Crystal & Space group & Functional & Result \\
\hline
Au5Sn4Sb & R-3m & r2SCAN meta-GGA & 5d orbital population per Au atom (occupied states) 9.6; occupied Au 5d band center relative to the Fermi level -4.88 eV; 5s orbital population per Sn atom (occupied states) 1.7; occupied Sn 5s band center relative to the Fermi level -7.00 eV; 5p orbital population per Sn atom (occupied states) 2.5; occupied Sn 5p band center relative to the Fermi level -3.46 eV \\
CsUO₃ & Pm-3m, #221 & r2SCAN+U & computed E_g (direct) 2.40 eV; computed E_g^SOC 1.96 eV \\
AgTaS₂ & P6₃/mmc, #194 & r2SCAN meta-GGA & average Ag Bader charge 0.31 e; average Ta Bader charge 1.65 e; average S Bader charge -0.98 e \\
IrTe₆Br₃ & R-3c, #167 & r2SCAN shifted to the HSE06 gap+SOC & static index of refraction (electronic only) 3.36; high-frequency dielectric constant 11.3; RI at 589 nm 4.51; long-wavelength birefringence 0.331; Δn at 589 nm 0.678; direct optical absorption onset E_onset at 1 μm⁻¹ 1.61 eV \\
AgGa4Te7 & Pmn21 & r2SCAN+rVV10 & mean atomic volume 34 Å³/atom \\
Mg₂AlPaS₆ & R3, #146 & r2SCAN shifted to the HSE06 gap & static index of refraction (electronic only) 2.50; high-frequency dielectric constant 6.25; RI at 589 nm 2.68; long-wavelength birefringence 0.020; Δn at 589 nm 0.022; Abbe number 9.8 \\
Tl3YNp2Se6 & C2/m & r2SCAN+rVV10 & net magnetic moment μ 0.7 μB/atom \\
Ag3Bi8S13 & C2/m & r2SCAN+rVV10 & d_NN(Ag–S) 2.52 Å; d_NN(Bi–S) 2.61 Å \\